DFT results

vdW-DF gives the (10-11) face of Hf2N2Se (P-3m1) (thickness t = 11.2 Å) a work function of 3.09 eV.

PBE gives the (11-20) surface of Li2Pt (P6/mmm) (8.3 Å film) a work function of 3.39 eV.

r2SCAN gives a film with its surfaces parallel to the (0001) planes of Hg3Li (thickness ≈ 7 Å, Cu substituted for the outermost Hg) a work function of 3.69 eV.

PBE predicts that the (100) face of zirconium silicon sulfide (P4/nmm) (thickness t = 7.0 Å) (remark: doubtful) has a work function of 4.86 eV.

PBEsol predicts that a film with its surfaces parallel to the (100) planes of TiGeSb (thickness ≈ 7 Å, Sn substituted for the outermost Sb) has a work function of 4.20 eV.

PBEsol predicts that the (100) face of TaTiS2 (Imm2) (thickness t = 4.9 Å) has a work function of 4.06 eV.

RPBE predicts that the (100) face of Nb2TiHf3N6 (C2/m) (thickness t = 13.4 Å) has a work function of 2.10 eV.

PBEsol gives the (010) face of marcasite-type ruthenium diantimonide (thickness t = 13.3 Å) a work function of 4.70 eV.

PBE predicts that the (100) face of InHg3 (Pmmn) (thickness t = 8.5 Å) has a work function of 4.10 eV.

PBE gives the (001) face of V2B3 (Cmcm) (thickness t = 10.4 Å) a work function of 4.74 eV.

LDA predicts that the (0001) face of Nb3S4 (P63/m) (thickness t = 8.4 Å) has a work function of 4.65 eV.

PBE predicts that a film with its surfaces parallel to the (100) planes of indium metal (thickness ≈ 8 Å, Ag substituted for the outermost In) has a work function of 4.25 eV.